HSE06 hybrid DFT predicts that Al on Si's site next to interstitial C in 4H-SiC [P63mc] (4H polytype, charge 0, spin 1/2, on the quasi-cubic site of Si, about Cs symmetry, nucleus: Si with 4 C at 1.85 to 1.90 Å, 4.54 Å from the atom with the most spin, mean of 2 alike) has an integrated spin magnetization in the atom's Voronoi volume of 0.005 electrons, a s-orbital spin population in the atom's PAW sphere of 0.002 electrons and a p contribution to the site's PAW-sphere spin magnetisation of 0.003 electrons.
r2SCAN on HSE06 geometries gives a substitutional Cd impurity in diamond cubic silicon (charge -1, spin 1/2, about Cs symmetry, nucleus: Si with 4 Si at 2.34 to 2.36 Å, 6.12 Å from the atom with the most spin) (remark: sensitive to the k-mesh) an integrated spin magnetization in the atom's Voronoi volume of 0.020 electrons.
PBEsol on HSE06 geometries predicts that an O interstitial paired with an O interstitial in α-quartz silicon dioxide (charge +1, spin 1/2, about C2 symmetry, nucleus: Si with 4 O at 1.59 to 1.64 Å, 2.82 Å from the atom with the most spin, mean of 2 alike) has an integrated spin magnetization in the atom's Voronoi volume of 0.002 electrons.
r2SCAN on HSE06 geometries gives a Ru interstitial in monoclinic hafnia (charge +2, spin 1, about Ci symmetry, nucleus: Hf with 7 O at 2.02 to 2.29 Å, 4.73 Å from the atom with the most spin, mean of 2 alike) (remark: the ground state is unsure) an integrated spin magnetization in the atom's Voronoi volume of 0.006 electrons.